Calculated properties

DFT-r2SCAN predicts that GaRu5Mg2B2 (Pmc21, #26) has a stiffness coefficient c11 of 360 GPa, a stiffness coefficient c12 of 144 GPa, a stiffness coefficient c13 of 149 GPa, a stiffness coefficient c22 of 272 GPa, a stiffness coefficient c23 of 158 GPa and a stiffness coefficient c33 of 268 GPa.
r²SCAN+rVV10 gives SiH (P-3m1, #164) a stiffness coefficient c11 of 122 GPa, a stiffness coefficient c12 of 31.7 GPa, a stiffness coefficient c13 of 6.3 GPa, a stiffness coefficient c33 of 12.3 GPa, a stiffness coefficient c44 of 9.3 GPa and a stiffness coefficient c14 of -1.7 GPa.
DFT-r2SCAN predicts that LaGeS3 (P21/c, #14) has a stiffness coefficient c44 of 30.2 GPa, a stiffness coefficient c55 of 25.6 GPa, a stiffness coefficient c66 of 27.9 GPa, a stiffness coefficient c15 of -0.4 GPa, a stiffness coefficient c25 of -0.8 GPa and a stiffness coefficient c35 of 4.3 GPa.
DFT-r2SCAN predicts that hafnium zirconate (HfZrO4) (I41md, #109) has a stiffness coefficient c11 of 384 GPa, a stiffness coefficient c12 of 237 GPa, a stiffness coefficient c13 of 66.4 GPa, a stiffness coefficient c33 of 306 GPa, a stiffness coefficient c44 of 22.1 GPa and a stiffness coefficient c66 of 177 GPa.
r²SCAN+U+rVV10 gives CsMoBr6 (C2/c) a stiffness coefficient c46 of 1.0 GPa.
DFT-r2SCAN gives Sc3Ni2Ga9 (Immm) a stiffness coefficient c44 of 73.6 GPa, a stiffness coefficient c55 of 81.6 GPa and a stiffness coefficient c66 of 37.2 GPa.
r²SCAN+rVV10 gives SbPO2F6 (P-1, #2) a stiffness coefficient c44 of 8.9 GPa, a stiffness coefficient c55 of 9.7 GPa, a stiffness coefficient c66 of 5.8 GPa, a stiffness coefficient c14 of 0.6 GPa, a stiffness coefficient c15 of -3.8 GPa and a stiffness coefficient c16 of -0.8 GPa.
DFT-r2SCAN gives TaY4N5 (I4, #79) a stiffness coefficient c16 of -8.1 GPa.
DFT-r2SCAN gives Mo4W5V (P4/mmm, #123) a stiffness coefficient c11 of 515 GPa, a stiffness coefficient c12 of 177 GPa, a stiffness coefficient c13 of 178 GPa, a stiffness coefficient c33 of 517 GPa, a stiffness coefficient c44 of 113 GPa and a stiffness coefficient c66 of 119 GPa.
DFT-r2SCAN predicts that Au2MgCa (R-3m, #166) has a stiffness coefficient c11 of 108 GPa, a stiffness coefficient c12 of 51.8 GPa, a stiffness coefficient c13 of 32.5 GPa, a stiffness coefficient c33 of 42.5 GPa, a stiffness coefficient c44 of 24.4 GPa and a stiffness coefficient c14 of 4.7 GPa.
DFT-r2SCAN gives zinc monosulfide (ZnS) (P3m1, #156) a stiffness coefficient c11 of 130 GPa, a stiffness coefficient c12 of 59.2 GPa, a stiffness coefficient c13 of 45.1 GPa, a stiffness coefficient c33 of 147 GPa, a stiffness coefficient c44 of 30.6 GPa and a stiffness coefficient c14 of -4.4 GPa.
DFT-r2SCAN predicts that Sc4Au2In5 (P2/m) has a stiffness coefficient c11 of 127 GPa, a stiffness coefficient c12 of 49.3 GPa, a stiffness coefficient c13 of 60.6 GPa, a stiffness coefficient c22 of 108 GPa, a stiffness coefficient c23 of 56.1 GPa and a stiffness coefficient c33 of 144 GPa.
DFT-r2SCAN gives Y4PtGa3 (Pmm2) a stiffness coefficient c11 of 88.8 GPa, a stiffness coefficient c12 of 72.8 GPa, a stiffness coefficient c13 of 64.1 GPa, a stiffness coefficient c22 of 111 GPa, a stiffness coefficient c23 of 58.0 GPa and a stiffness coefficient c33 of 121 GPa.
DFT-r2SCAN predicts that Cs3PuO4(OH)2·3H2O (C2/c) has a stiffness coefficient c46 of 1.7 GPa.
DFT-r2SCAN gives TiYF7 (P21/c, #14) a stiffness coefficient c11 of 111 GPa, a stiffness coefficient c12 of 30.0 GPa, a stiffness coefficient c13 of 45.8 GPa, a stiffness coefficient c22 of 76.7 GPa, a stiffness coefficient c23 of 39.6 GPa and a stiffness coefficient c33 of 108 GPa.
DFT-r2SCAN gives Mg5AgO6 (C2/m, #12) a stiffness coefficient c46 of -7.5 GPa.
DFT-r2SCAN gives Zr3Hf6N (Cmc21, #36) a stiffness coefficient c44 of 68.3 GPa, a stiffness coefficient c55 of 67.0 GPa and a stiffness coefficient c66 of 66.0 GPa.
DFT-r2SCAN predicts that Ru4MgSb12 (Im-3, #204) has a stiffness coefficient c11 of 155 GPa, a stiffness coefficient c12 of 70.1 GPa and a stiffness coefficient c44 of 24.0 GPa.
DFT-r2SCAN gives K2Mg(CO3)2 (R-3m) a stiffness coefficient c11 of 179 GPa, a stiffness coefficient c12 of 55.3 GPa, a stiffness coefficient c13 of 31.6 GPa, a stiffness coefficient c33 of 64.0 GPa, a stiffness coefficient c44 of 10.0 GPa and a stiffness coefficient c14 of 0.7 GPa.
DFT-r2SCAN predicts that Fe2Ge (P-3m1) has a stiffness coefficient c11 of 250 GPa, a stiffness coefficient c12 of 128 GPa, a stiffness coefficient c13 of 63.8 GPa, a stiffness coefficient c33 of 270 GPa, a stiffness coefficient c44 of 8.0 GPa and a stiffness coefficient c14 of -15.0 GPa.
DFT-r2SCAN predicts that rankinite (tricalcium disilicate) has a stiffness coefficient c46 of -3.3 GPa.
DFT-r2SCAN gives magnesium potassium phosphate (KMgPO4) (P21/c, #14) a stiffness coefficient c11 of 70.4 GPa, a stiffness coefficient c12 of 28.4 GPa, a stiffness coefficient c13 of 37.6 GPa, a stiffness coefficient c22 of 80.2 GPa, a stiffness coefficient c23 of 45.2 GPa and a stiffness coefficient c33 of 96.1 GPa.
DFT-r2SCAN gives GaPdY2 (P21/m, #11) a stiffness coefficient c46 of 3.4 GPa.
DFT-r2SCAN gives AuCuSr2P2 (P-6m2, #187) a stiffness coefficient c11 of 147 GPa, a stiffness coefficient c12 of 48.1 GPa, a stiffness coefficient c13 of 41.6 GPa, a stiffness coefficient c33 of 95.0 GPa and a stiffness coefficient c44 of 38.3 GPa.
r²SCAN+rVV10 gives Ba2TeSe2 (I4/mmm, #139) (remark: elastically unstable) a stiffness coefficient c11 of 74.2 GPa, a stiffness coefficient c12 of 30.8 GPa, a stiffness coefficient c13 of 1.4 GPa, a stiffness coefficient c33 of 89.3 GPa, a stiffness coefficient c44 of -3.6 GPa and a stiffness coefficient c66 of 37.0 GPa.
DFT-r2SCAN predicts that Fe4Y3B4C3 (I4/mmm, #139) has a stiffness coefficient c11 of 213 GPa, a stiffness coefficient c12 of 110 GPa, a stiffness coefficient c13 of 43.6 GPa, a stiffness coefficient c33 of 289 GPa, a stiffness coefficient c44 of 73.3 GPa and a stiffness coefficient c66 of 158 GPa.
DFT-r2SCAN predicts that Sc3AlC4 (Immm) has a stiffness coefficient c44 of 120 GPa, a stiffness coefficient c55 of 120 GPa and a stiffness coefficient c66 of 145 GPa.
DFT-r2SCAN predicts that V5Pt4Ga (P4/mmm) has a stiffness coefficient c11 of 428 GPa, a stiffness coefficient c12 of 26.3 GPa, a stiffness coefficient c13 of 129 GPa, a stiffness coefficient c33 of 348 GPa, a stiffness coefficient c44 of 151 GPa and a stiffness coefficient c66 of 55.8 GPa.
DFT-r2SCAN gives TaLi2O3 (Immm, #71) a stiffness coefficient c44 of 123 GPa, a stiffness coefficient c55 of 81.6 GPa and a stiffness coefficient c66 of 111 GPa.
r²SCAN+U gives nickel(II) aluminate (NiAl2O4) (Imma, #74) a stiffness coefficient c11 of 385 GPa, a stiffness coefficient c12 of 106 GPa, a stiffness coefficient c13 of 174 GPa, a stiffness coefficient c22 of 412 GPa, a stiffness coefficient c23 of 159 GPa and a stiffness coefficient c33 of 361 GPa.
r²SCAN+rVV10 gives CdC12N2H10Br2 (P-1) a stiffness coefficient c44 of 31.5 GPa, a stiffness coefficient c55 of 6.9 GPa, a stiffness coefficient c66 of 5.9 GPa, a stiffness coefficient c14 of 0.0 GPa, a stiffness coefficient c15 of -0.3 GPa and a stiffness coefficient c16 of 1.1 GPa.
DFT-r2SCAN gives Y4Pd12P (Im-3m) a stiffness coefficient c11 of 196 GPa, a stiffness coefficient c12 of 115 GPa and a stiffness coefficient c44 of 37.3 GPa.